Simulation summary

Fe5Ni in Cmmm, (010) surface, 18.1 Å film
functional: SevenNet-l3i5 (machine-learned potential)
surface energy γ: 1.83 J/m²

GaSb, (110)-oriented surface, 6.6 Å film
functional: DFT (PBE)
surface energy γ: 0.48 J/m²